Calculated properties

Calculations on WHfC in P3m1, trigonal with r²SCAN yield a net magnetic moment μ of 0.00 μB per atom.
Calculations on Ac3BSe6 in Cmc21, orthorhombic with r²SCAN yield a net magnetic moment μ of 0.00 μB per atom.